- orthorhombic MgIrRuFeC (Pmmm, No. 47): r²SCAN (remark: not the ground state) formation energy -0.1 eV/atom
- monoclinic Hf2TiTe6 (C2/m, No. 12), +2% (100) biaxial strain: rev-vdW-DF2 density of states within about 0.2 eV of the Fermi level 0.354 states/eV per atom, energy relative to the unstrained cell 2.726 meV/atom, mean in-plane stress, positive in tension 0.684 GPa
- delafossite AgScO2 (R-3m): HSE bulk modulus 133 GPa
- Rh4Ni3PtGe4 (P-43m), at 3 GPa: r²SCAN lattice constant a 5.587 Å, density 10.22 g/cm³, mean distance to the nearest neighbour 2.405 Å, shortest distance from Pt to its first shell of neighbours 2.463 Å, longest distance from Pt to its first shell of neighbours 2.463 Å, change in volume -1.522 %
- tetragonal LaAgF4 (P4/mmm, No. 123): GGA-PBEsol shear modulus (Hill average) 21.71 GPa, Young's modulus (Hill average) 59.42 GPa, elastic constant C11 140.9 GPa, elastic constant C12 65.09 GPa, elastic constant C13 47.65 GPa
- monoclinic PbSn2HgSe4 (P2/m, No. 10): SCAN density of states within about 0.4 eV of the Fermi level 0.285 states/eV per atom
- monoclinic HfSe3 (P21/m, No. 11), -3% biaxial strain in (001), no Poisson relaxation: HSE06+D3(BJ) (remark: doubtful) calculated smallest direct gap 0.874 eV
- orthorhombic LiSb3O4Br2 (Amm2, No. 38), -1% (100) biaxial strain: HSE volume 17 Å³/atom
- tetragonal Sn2GeC (I-42d, No. 122): DFT-LDA volume 21 Å³/atom
- Hf3GeC2 (P63/mmc): GGA-PBEsol density of states within about 0.4 eV of the Fermi level 0.256 states/eV per atom
- cubic PbHg3Te4 (P-43m, No. 215): GGA-PBEsol mean electron effective mass 0.19 m_e
- monoclinic InGa3AlSb5 (Cm, No. 8), uniaxial ε_[1-100] = +3%, ε_⊥ = 0: DFT-LDA energy relative to the unstrained cell 7.516 meV/atom, uniaxial stress, positive in tension 2.676 GPa
- triclinic Ti2Mo8AlNi (P-1, No. 2), under an applied pressure of 6 GPa: PET-OMat-S (machine-learned potential) volume 15 Å³/atom
- CrRh4NiAl2 (P4/mmm): r²SCAN net magnetic moment 0.6 μB/atom
- trigonal NbMn8Ru3 (P3m1, No. 156): HSE calculated band gap 0.0 eV
- trigonal In2GeSTe2 (P3m1, No. 156): PET-MAD-S 1.6 (machine-learned potential) volume 27 Å³/atom